Simulation summary

formula & space group & case & functional & result \\
\hline
Rb$_{2}$TiCl$_{6}$ & #164 & - & r2SCAN meta-GGA & static dielectric constant 8.5 \\
W$_{2}$TiSiC$_{4}$ & #156 & +2% biaxial strain in the (0001) plane & GGA-PBEsol & calculated band gap 0.00 eV \\
Pt2Ag & P-3m1 & - & PET-OMAD-S (machine-learned potential) & V/N 15.4 Å^3/atom \\
Cd$_{4}$Hg$_{2}$S$_{4}$TeSe & #1 & +4.5% biaxial strain in the (001) plane, other dimensions held & Stillinger-Weber (force field) & total energy per atom referenced to zero strain 43.64 meV atom⁻¹; ⟨σ$_{∥}$⟩ (tension positive) 5.360 GPa \\